First-principles data

1. EtCOOH adsorbed on bare TiN(100), intact molecule, surface coverage 0.86 nm^-2: r2SCAN+rVV10 (remark: this method missed its lab check; at best metastable, as a reacted form is lower in r2SCAN+rVV10) ΔE_ads (negative means binding) -1.23 eV
2. HfCl4 adsorbed on bare Cu2O(111), coverage 0.81 per nm², intact: RPBE-D3//r2SCAN+rVV10 (remark: not checked against measurements; partly dissociated, with a bond stretched by over 18%; the gap nearly closes, so it's sensitive to the cell and method; a bond of the surface opens) ΔE_ads (negative means binding) -3.38 eV